Simulation summary

compound  case  method  remark  result
interstitially incorporated O close to where the SiO2 film meets the Si(001) substrate in model 2  5.7 Å from interface 2 on the a-SiO2 side, q = 0: 1 O + 1 Si neighbours, q = -2: 2 Si neighbours  TASK  one site in one model; the same calculation in HSE06 missed its lab check  transition level above valence band of Si (0/-2) 0.07 eV
V_O–2F complex near the Si4O5N2/Si(001) interface  at a depth of 0.6 Å in the Si from interface 2  HSE06  one site in one model; one charge is only metastable; a nearby site is lower; a lower state of another sort isn't counted; this method missed its lab check  transition level above valence band of Si (+2/0) -0.18 eV
H_i in the interfacial region of Si3N4 on Si(111)  distance to interface 2 = 0.1 Å, in a-Si3N4, CN(N) = 1 at q = +1, CN(Si) = 1 at q = -1  TASK  one site in one model; the same calculation in HSE06 missed its lab check  transition level above valence band of Si (+1/0) 0.25 eV; transition level above valence band of Si (0/-1) 0.38 eV
interstitial O near the interface of HfO2 on Si(001)  0.7 Å into the Si from interface 1, the upper (001) face of Si against HfO2, bonded to 2 Si at charge 0, bonded to 1 Hf + 2 Si at charge -2  HSE06  one site in one model; a metastable level; not converged with the cell's size; this method missed its lab check  transition level above valence band of Si (-1/-2) 0.46 eV; transition level below conduction band of Si (-1/-2) 0.66 eV; transition level above valence band of amorphous HfO2 (-1/-2) 2.64 eV; transition level below conduction band of amorphous HfO2 (-1/-2) 2.91 eV